Computed values

Task: estimate the r2SCAN+rVV10 result for Sr/Ta-codoped Hf$_{0.5}$Zr$_{0.5}$O$_2$ in the antipolar Pbca phase, 6.25 cation% Sr and 12.5 cation% Ta (fully relaxed, single Hf$_{13}$Zr$_{13}$Ta$_4$Sr$_2$O$_{64}$ SQS).
Answer: crystal volume per cation-sublattice site 33.55 Å3

Task: estimate the r2SCAN+rVV10 result for polar orthorhombic (Pca21) Hf0.5Zr0.5O2 with Y on 12.5% of the cation sites and compensating vacancies on 3.12% of the O sites ((001) film at -2% biaxial strain, one quasi-random Hf14Zr14Y4O62 cell, uniform polarization reversal with oxygen crossing the cation planes, through Pbcm).
Answer: transition-state volume per cation 33.30 Å3 and computed bandgap (at the transition state) 3.7 eV

Task: estimate the r2SCAN+rVV10 result for antipolar orthorhombic (Pbca) Hf0.5Zr0.5O2 with Mg on 3.12% of the cation sites and W on 3.12% of the cation sites (stress-free, one quasi-random Hf15Zr15MgWO64 cell).
Answer: crystal volume per cation-sublattice site 33.09 Å3

Task: estimate the r2SCAN+rVV10 result for cubic zinc-blende GaN with 12.5% of the cations substituted by Zn and 12.5% by Ge (fully relaxed, single Ga$_{36}$Zn$_6$Ge$_6$N$_{48}$ SQS).
Answer: crystal volume per cation-sublattice site 22.66 Å3

Q: What does r2SCAN+rVV10 give for polar o-ZrO$_2$ co-doped on the cation sublattice with Ba (3.12%) and Mo (3.12%) (zero stress, one Zr$_{30}$BaMoO$_{64}$ SQS supercell, coherent switching, oxygen moving across the cation planes, Pbcm pathway)?
A: The transition-state volume per cation is 33.64 Å3 and the computed bandgap (at the transition state) is 1.9 eV.

Task: estimate the r2SCAN+rVV10 result for polar orthorhombic (Pca21) ZrO2 with Lu on 6.25% of the cation sites and compensating vacancies on 1.56% of the O sites ((001) film at -2% biaxial strain, one quasi-random Zr30Lu2O63 cell, uniform polarization reversal through the tetragonal structure).
Answer: transition-state volume per cation 33.20 Å3 and computed bandgap (at the transition state) 4.1 eV

Q: What does r2SCAN+rVV10 give for polar orthorhombic ZrO$_2$ with Sn substituting for 6.25% of the cations (Zr$_{30}$Sn$_2$O$_{64}$ SQS (one configuration), (111) film strained biaxially by +2%, collective polarization reversal, anions crossing the cation planes, Pbcm-mediated)?
A: The transition-state volume per cation is 34.06 Å3 and the computed bandgap (at the transition state) is 4.2 eV.

Q: What does r2SCAN+rVV10 give for t-HfO$_2$:Lu (P42/nmc) with 6.25% Lu on the cation sublattice and 1.56% charge-compensating V_O on the O sublattice (epitaxially strained to the (001) plane of the polar phase at +2% biaxial strain, in its own lowest-energy orientation, single Hf$_{30}$Lu$_2$O$_{63}$ SQS) (remark: the tetragonal cell is distorted, and is tetragonal only on average)?
A: The crystal volume per cation-sublattice site is 34.63 Å3 and the mean biaxial stress (tension positive) is 3.8 GPa.

Q: What does r2SCAN+rVV10 give for polar orthorhombic (Pca21) Hf$_{0.25}$Zr$_{0.75}$O$_2$ with Ga on 6.25% of the cation sites and compensating vacancies on 1.56% of the O sites (stress-free, one Zr$_{23}$Hf$_7$Ga$_2$O$_{63}$ SQS, most favourable unconstrained ferroelectric reversal path identified in a cell of 32 f.u.)?
A: The transition-state volume per cation is 33.71 Å3 and the computed bandgap (at the transition state) is 4.0 eV.

Q: What does r2SCAN+rVV10 give for Hf-doped layered hexagonal Al$_{0.75}$Sc$_{0.25}$N with charge-compensating cation vacancies (Hf on 6.25%, vacancies on 2.08% of cation sites), layers held flat (film constrained in plane to the (0001) net of the wurtzite phase, equibiaxial strain -1%, alloy modeled by one Al$_{32}$Sc$_{12}$Hf$_3$N$_{48}$ SQS)?
A: The crystal volume per cation-sublattice site is 20.69 Å3, the axial ratio c/a is 1.404 and the mean biaxial stress (tension positive) is -26.9 GPa.

Task: estimate the r2SCAN+rVV10 result for rock salt AlN with Ga on 12.5% of the cation sites and Lu on 12.5% of the cation sites (stress-free, one quasi-random Al36Ga6Lu6N48 cell).
Answer: crystal volume per cation-sublattice site 18.16 Å3

Task: estimate the r2SCAN+rVV10 result for antipolar orthorhombic (Pbca) Hf0.5Zr0.5O2 with Ga on 12.5% of the cation sites and compensating vacancies on 3.12% of the O sites (clamped to the polar phase's (111) plane at 0% biaxial strain, in its own lowest orientation, one quasi-random Hf14Zr14Ga4O62 cell).
Answer: crystal volume per cation-sublattice site 33.02 Å3 and mean biaxial stress (tension positive) 2.6 GPa